Calculated properties

A (11̄0)-oriented surface of Ga₃N₃OZn (#1) was studied in r²SCAN, where its surface energy equals 1.43 J/m². Within r²SCAN, boron at an interstitial site (Bᵢ) in orthorhombic HfO₃Sr (#62) is found to have a binding energy of one added B atom of -5.03 eV, a volume that one added B atom takes up of 15.5 Å³ and a change of the cell's net moment with one B atom added of 1 μB. Within r²SCAN, Ga₃Mg₂Ni₄ (#64) is found to have a volume of 13.8 Å³ per atom. Within r2SCAN+rVV10, wurtzite CdTe (P63mc) is found to have a shear modulus of 13 GPa and a Young's modulus of 36 GPa. When CdTe (F-43m) is measured, the shear modulus is 13.9 GPa (polycrystal). When CdTe (cubic, F-43m) is measured, the Young's modulus is 36.52 GPa. BK₂NaP₂ (#12) was studied in HSE06+D3, where its theoretical least direct gap equals 2.78 eV, its density equals 1.91 g/cm³ and its energy above competing phases equals 22 meV/atom. Within RPBE, a (112)-oriented surface of AlCa₂Cu₃Ge₄ (#115) is found to have an adsorption energy of whole N2 in RPBE of -0.12 eV. Within r2SCAN+rVV10, spinel CdDy₂S₄ is found to have a bulk modulus of 72 GPa. Within r2SCAN+rVV10, HgTa2O6 (Pbcn) is found to have a volume of 12.7 Å³ per atom. Within r²SCAN, AuLaO (#129) is found to have a shear modulus of 15 GPa and a Young's modulus of 43 GPa. S₃Sr₂Zn (#62) was studied in DD-r2SCANH with spin-orbit coupling, where its excess of the least direct gap over the band gap by DD-r2SCANH equals 0.00 eV. Within r2SCAN+rVV10, orthorhombic InS (#58) is found to have a density of 5.11 g/cm³, an energy above competing phases of -35 meV/atom and a cohesive energy of 3.55 eV/atom. Experiment gives it a density of 5.18 g/cm³. Within r²SCAN, the (061) surface of NbWB (Cmcm) is found to have a surface energy of 3.57 J/m².